| Crystal | Space group | Case | Method | Remark | Result |
|---|---|---|---|---|---|
| unsupported (100) thin film of brookite-phase TiO2 with 6 cation layers | - | indexed on a 9.2 × 5.4 × 5.1 Å cell, with 1 × (O replaced by 2 Cl) on each face per 28 Å² cell | one-shot HSE06 on r²SCAN+rVV10 orbitals and geometries | not checked against measurements; one-shot gaps come out too wide in this compound; the k-mesh can miss a band edge | electron affinity (from the bulk band edge, mean of both faces) 5.05 eV |
| adsorbed PH2 on the Ru/Si-terminated (110) surface of CsCl-type RuSi | - | - | rev-vdW-DF2 | - | shortest bond from adsorbate P to surface Ru 2.37 Å; P-H bond length within the adsorbate 1.43 Å |
| Si(100)-(2×1), with one H on each dimer atom | - | tetrakis(ethylmethylamido)hafnium adsorbed, 1.18 nm² cell | transition-state theory on ωB97M-V//r²SCAN+rVV10 | not checked against measurements | Arrhenius activation energy of molecular desorption (250 °C) 0.91 eV; log10 of the rate constant of molecular desorption in s⁻¹ (150 °C) 8.8; log10 of the rate constant of molecular desorption in s⁻¹ (250 °C) 10.9; log10 of the rate constant of molecular desorption in s⁻¹ (350 °C) 12.3 |
| gas-phase reaction GeH4 + H2O → GeH3(OH) + H2 | - | - | r²SCAN-D4//PBE0-D3(BJ) | not checked against measurements; the barrier from the reactants' complex may be much higher | activation enthalpy at 298 K (one step, from separated reactants) 179.0 kJ/mol |
| O vacancy with added N near the amorphous HfO2/amorphous InGaZn4O7 interface | - | 6.7 Å into the amorphous InGaZn4O7 from interface 1 | hybrid DFT (HSE06) | one site in one model; not checked against measurements | binding energy (positive if bound) relative to a free N atom (charge 0 before and after) 3.91 eV |
| ZrSiO4 | I41/amd | F on O's site next to interstitial H, charge -1, C1 symmetry, atom: the defect's H, with 1 Si as neighbours | DFT (r2SCAN) | a nearby empty level may soften the modes too much | on-site force constant (stiffest axis, with all other atoms held) 18.7 eV/Å²; on-site force constant (middle axis, with all other atoms held) 6.43 eV/Å²; on-site force constant (softest axis, with all other atoms held) 2.04 eV/Å² |
| [Sn(NH3)3(H2O)2]²⁺ dissolved in water | - | roughly square pyramidal, singlet | B3LYP-D4/C-PCM with no outer waters | - | O-H bond length of the most positive H 0.970 Å; zero-point energy 421.8 kJ/mol; coordination number of Sn 5 |
| gaseous toluene | - | C atom (bonded to 3 H and C), isolated molecule | r²SCAN ΔSCF on r²SCAN+rVV10 geometries | - | core-level C 1s binding energy (from the vacuum level, calibrated to one measured line) 290.65 eV; core-level C 1s binding-energy shift (relative to C bonded to 4 H in gaseous CH4) -0.19 eV; initial-state part of the C 1s shift (relative to C bonded to 4 H in gaseous CH4) 0.50 eV; final-state (screening) part of the C 1s shift (relative to C bonded to 4 H in gaseous CH4) -0.69 eV |
| reaction Al(C2H5)3F* + TiF3* → Al(C2H5)2F* + Ti(C2H5)F3* on the Al-terminated Al3Ti(110) surface | - | - | harmonic transition-state theory on r²SCAN+rVV10//rev-vdW-DF2 | the same calculation in rev-vdW-DF2 missed its lab check on barriers; may include the slab's own magnetism; no saddle was found on the path | log10 of the forward rate constant in s⁻¹ (200 °C, per site at unit coverages) 10.3; log10 of the forward rate constant in s⁻¹ (300 °C, per site at unit coverages) 10.7; log10 of the forward rate constant in s⁻¹ (400 °C, per site at unit coverages) 11.0 |
| gas-phase dissociative electron attachment e⁻ + CH3CF=CH2 → CH2=CF⁻ + CH3 | - | parent molecule: 2-fluoropropene | B2GP-PLYP-D3(BJ)//ωB97X-D3(BJ) | not checked against measurements | thermochemical threshold energy at 0 K 3.03 eV |
| the second transition state in the aqueous cleavage of the Zr-O bond of ZrF3-OZr(OH)3 (a cluster model of ZrO2) by HF2⁻ | - | 3 further explicit waters, etchant at 1 mol/L, a path on which the metal first binds the new group; at this point: Zr-F forms and H transfer | ωB97M-V/SMD//B3LYP-D4 | - | Zr-O Wiberg bond order (bond to the leaving group) 0.89; intrinsic atomic orbital charge on the central Zr 1.89 e; intrinsic atomic orbital charge on the leaving O -0.83 e; Zr-F Wiberg bond order (forming bond) 0.05 |
| β-Si3N4 | - | yttrium substituting for silicon (Y(Si)), in its lowest form at each charge | hybrid DFT (HSE06) | not checked against measurements | lowest principal value of the elastic dipole (positive if it expands the crystal) (charge -1, Fermi level at the valence band top) 20.2 eV; middle principal value of the elastic dipole (positive if it expands the crystal) (charge -1, Fermi level at the valence band top) 29.9 eV; highest principal value of the elastic dipole (positive if it expands the crystal) (charge -1, Fermi level at the valence band top) 33.9 eV |
| non-crystalline In–Ga–Zn oxide with [In]:[Ga]:[Zn] = 5:1:6 | - | In atom (bonded to 5 O; 3.00 Å from the defect) at interstitial H (charge +1; as a hydroxyl; nearest metals Zn at 2.5 Å, Zn at 2.6 Å, In at 2.7 Å, In at 3.0 Å and Zn at 3.3 Å) | LAK on r²SCAN geometries | such values missed their lab check, which had only other elements; a learned potential made the glass | quadrupole coupling C_Q of ¹¹⁵In 354 MHz |
| elementary step CH3NCH2* + * → CH3N* + CH2* on Si-terminated CoSi2(111) | - | - | r²SCAN+rVV10//rev-vdW-DF2 | not checked against measurements | reaction energy (each species adsorbed separately) 0.24 eV |
| gas-phase reaction Ge(OEt)4 + H2S → Ge(OEt)3(SH) + EtOH | - | - | transition-state theory on CCSD(T)//PBE0-D3(BJ) | not checked against measurements; the barrier from the reactants' complex may be much higher | log10 of the rate per molecule in s⁻¹ under 100 Pa of the co-reactant (200 °C) -7.2; log10 of the rate per molecule in s⁻¹ under 100 Pa of the co-reactant (300 °C) -5.6; log10 of the rate per molecule in s⁻¹ under 100 Pa of the co-reactant (400 °C) -4.4 |
| gaseous NbF5(AsH3)⁺ | - | doublet, in loosely held pieces, cation of: (arsine)pentafluoroniobium | ωB97X-D3(BJ) | - | zero-point energy 0.972 eV |
| In-Zn-O in the amorphous phase (In:Zn at. ratio 1:3) | - | O atom (bonded to 1 In and 3 Zn; 3.02 Å from the defect) at an O vacancy holding two H (charge 0; as two H on metals; the missing O was bonded to 1 In and 3 Zn; nearest metals Zn at 2.1 Å, Zn at 2.1 Å, Zn at 2.3 Å, In at 2.3 Å and Zn at 3.2 Å) | DFT (r2SCAN) | not checked against measurements; a learned potential made the glass; with the core hole its sign may differ | initial-state O 1s binding-energy shift (relative to its element's mean in the defect-free film) 0.39 eV; initial-state O 1s binding-energy shift (relative to the same atom without the defect) 0.18 eV |
| gas-phase dissociative ionization e⁻ + InMe(SiMe3) → InMe + SiMe3⁺ + 2 e⁻ | - | - | CCSD(T)//ωB97X-D3(BJ) | not checked against measurements | thermochemical threshold energy at 0 K 7.29 eV |
| (110) facet of IrAl, Al/Ir-terminated, with adsorbed CH3CH(CH2)CH3 | - | 1.02 nm² cell | r²SCAN+rVV10//rev-vdW-DF2 | not checked against measurements; at best metastable in rev-vdW-DF2; a forced packing, past saturation | mean formation energy per adsorbate (7.8 per nm², against CH4(g) and H2(g)) 4.99 eV |
| pristine Ru(0001) | - | Cl atom (bonded to Mo) of intact adsorbed MoCl5, coverage 0.99 per nm² | r²SCAN ΔSCF on r²SCAN+rVV10 geometries | not checked against measurements | initial-state part of the Cl 2p3/2 shift (relative to Cl bonded to H in gaseous HCl, after adding the adsorbate-free surface's work function) -1.16 eV |
| gas-phase reaction Al(EtCp)(CH3)2 → Al(cyclo[C(CH2)CHCHCHCH])(CH3)2 + CH3 | - | - | optB88-vdW//PBE0-D3(BJ) | not checked against measurements | reaction enthalpy at 298 K 281.6 kJ/mol |
| gaseous MoCl2(CO)3 | - | name: tricarbonyldichloromolybdenum | binary-encounter-Bethe (BEB) theory on Hartree-Fock orbitals with an ωB97M-V threshold | not checked against measurements; Hartree-Fock's electronic state may differ from DFT's; a ground state's spin is unsure | electron-impact ionization rate coefficient (Maxwellian electrons, kT = 2 eV) 4.1e-16 m³/s; electron-impact ionization rate coefficient (Maxwellian electrons, kT = 3 eV) 3.2e-15 m³/s; electron-impact ionization rate coefficient (Maxwellian electrons, kT = 5 eV) 2.1e-14 m³/s; electron-impact ionization rate coefficient (Maxwellian electrons, kT = 10 eV) 1.1e-13 m³/s |
| alpha-Al2O3 | R-3c | La on Al's site next to interstitial H, charge -1, C1 symmetry, local vibrational mode: the 3rd highest of 3 | DFT (r2SCAN) | - | harmonic wavenumber 1231 cm-1; harmonic wavenumber (80-site cell, one k-point) 1232 cm-1 |
| slab model of the monoclinic Hf0.5Zr0.5O2 (011) surface (P21/c, free-standing, 8 cation layers) | - | Hf and Zr in alternate planes, in-plane lattice relaxed, with areas as cut, bare | r²SCAN+rVV10 | not checked against measurements | mean bond length in cation layer 1 (counted from the surface, mean of both faces) 2.069 Å; mean bond length in cation layer 2 (counted from the surface, mean of both faces) 2.127 Å; mean bond length in cation layer 3 (counted from the surface, mean of both faces) 2.133 Å; mean bond length in cation layer 4 (counted from the surface, mean of both faces) 2.136 Å |